DFT-LDA gives Cu3AuAg2Zn8 (space group Pm) (pressurized to 10 GPa) (remark: doubtful: the cell's symmetry or starting geometry may have kept it from a lower structure) a DOS within ~0.4 eV of EF of 0.219 states/eV per atom.
WC predicts that Pd5Al2 (space group C2/c) has a DOS within ~0.4 eV of EF of 0.393 states/eV per atom.
vdW-DF gives Ni5Cu4Sn2Sb (space group P3m1) a DOS within ~0.4 eV of EF of 0.571 states/eV per atom.
HSE gives La4AsSe7 (space group P-4m2) a DOS within ~0.4 eV of EF of 0.137 states/eV per atom.
r2SCAN-L predicts that HgBe2S2Te (space group P3m1) has a DOS within ~0.4 eV of EF of 0.268 states/eV per atom.
OFR2 gives MnFe11Ir4 (space group Pm-3m) (under biaxial strain of +0.8% in the (001) plane) a DOS within ~0.4 eV of EF of 0.811 states/eV per atom, a spin polarization around the Fermi energy of 13.64 %, a largest atomic spin magnetic moment of 2.920 μ_B, an E_strain of 1.273 meV per atom and a ⟨σ∥⟩ (tension positive) of 2.365 GPa.
revTPSS gives In3S4 (space group Fd-3m) a DOS within ~0.4 eV of EF of 0.329 states/eV per atom.
r²SCAN gives Zr3Co3Zn2Hg (space group Ama2) (ordering with Pm symmetry, 67% of pairs unlike) a DOS within ~0.4 eV of EF of 0.754 states/eV per atom, a spin polarization around the Fermi energy of -15.49 %, a largest atomic spin magnetic moment of 1.228 μ_B and a total energy with respect to the Amm2 configuration with 33% unlike-atom pairs of 13.38 meV per atom.
rMGGAC predicts that SrPtSn (space group P2_13) has a DOS within ~0.4 eV of EF of 0.379 states/eV per atom.
r²SCAN gives LaYRh2In4 (space group C2/m) (pressurized to 4.5 GPa) a DOS within ~0.4 eV of EF of 0.459 states/eV per atom.
r²SCAN gives Mo6W5Ru (space group Immm) (in the unit cell of Ta6W5Ru) a DOS within ~0.4 eV of EF of 0.768 states/eV per atom.
GGA-PBEsol gives W4ReMo3Sn4 (space group Amm2) (-0.75% biaxial strain in the (100) plane) a DOS within ~0.4 eV of EF of 0.426 states/eV per atom, an E_strain of 2.211 meV per atom and a ⟨σ∥⟩ (tension positive) of -2.696 GPa.
GGA-PBEsol predicts that anticotunnite Mg2Si (pressurized to 12 GPa) has a DOS within ~0.4 eV of EF of 0.210 states/eV per atom.
optB86b-vdW predicts that URh2Si2 (space group I4/mmm) has a DOS within ~0.4 eV of EF of 1.399 states/eV per atom and a largest atomic spin magnetic moment of 1.662 μ_B. As measured, it has an ordered moment of 2 μB (ThCr2Si2 type, for U).
OFR2 gives Sn3Bi2Se3Te3 (space group C2/m) a DOS within ~0.4 eV of EF of 0.299 states/eV per atom.
optB88-vdW gives Sc2IrNi2Pt (space group C2/c) a DOS within ~0.4 eV of EF of 0.861 states/eV per atom.
r2SCAN+D3(BJ) predicts that VHfTaS6 (space group R3) has a DOS within ~0.4 eV of EF of 0.360 states/eV per atom, a spin polarization around the Fermi energy of 94.59 % and a largest atomic spin magnetic moment of 1.757 μ_B.
BEEF-vdW gives In4BiAs2 (space group P1) (in the unit cell of Sn4BiAs2) a DOS within ~0.4 eV of EF of 0.381 states/eV per atom.
GGA-PBEsol gives Fe3PdNi12 (space group P4/mmm) (+4.5% [001]/[110] shear strain) a DOS within ~0.4 eV of EF of 1.000 states/eV per atom, a spin polarization around the Fermi energy of -53.13 %, a largest atomic spin magnetic moment of 2.831 μ_B, an E_strain of 9.799 meV per atom and a τ_shear of 6.380 GPa.
r²SCAN predicts that Ca2FeO3Br (space group P4/nmm) (remark: not the ground state) has a DOS within ~0.4 eV of EF of 0.140 states/eV per atom, a spin polarization around the Fermi energy of -54.83 % and a largest atomic spin magnetic moment of 3.751 μ_B.
vdW-DF-cx gives Ni3AuSn2 (space group P3m1) a DOS within ~0.4 eV of EF of 0.674 states/eV per atom.
BEEF-vdW predicts that Mn3P (space group I-4) (remark: doubtful) has a DOS within ~0.4 eV of EF of 1.112 states/eV per atom, a spin polarization around the Fermi energy of -5.98 % and a largest atomic spin magnetic moment of 1.146 μ_B.
r²SCAN gives Ti3RhCo4Ir4 (space group P2/m) a DOS within ~0.4 eV of EF of 0.706 states/eV per atom, a spin polarization around the Fermi energy of -34.07 % and a largest atomic spin magnetic moment of 1.841 μ_B.
r2SCAN+D3(BJ) gives Ti2WMoS8 (space group Imm2) a DOS within ~0.4 eV of EF of 0.275 states/eV per atom.